Calculations on the etch step (*O)SiF3 + CF4(g) → *OCF3 + SiF4(g) (CF4 breaking the last Si-O back bond; once the site has reacted with 1 HF) on a-SiO2 (4.1 F/nm²) (Si site, reactant r(Si-F) = 1.56, 1.57, 1.57 Å and r(Si-O) = 1.61 Å, rupture of the 1.61 Å bond, A_cell = 1.45 nm²) with RPBE//r2SCAN+rVV10 (remark: not checked against measurements; one patch of a glass that a learned potential made; one site of one small amorphous model; the surface is metastable, as it has a lower form) yield an energy change on adsorption of the intact reactant (negative if bound) of 0.17 eV, a ΔE_rxn with reactants and products at infinite separation of -0.05 eV, a ΔE_rxn from isolated reactants to adsorbed products (before desorption) of 0.36 eV and a desorption energy E_des of the volatile product of -0.40 eV.
Calculations on the etch step (*Si)SiH2(OH) + HF(g) → *SiH + SiH2F(OH)(g) (HF breaking the last Si-Si back bond) on Si(111), with one H on each top Si atom (1.15 nm² cell) with rev-vdW-DF2//r2SCAN+rVV10 (remark: not checked against measurements) yield an energy of adsorption before the reaction step (negative if bound) of -0.40 eV, a ΔE (separated reactants → separated products) of -1.18 eV, an energy of reaction from the isolated reactants to the adsorbed products, without desorption of -1.36 eV and a ΔE_des of the gaseous product of 0.18 eV.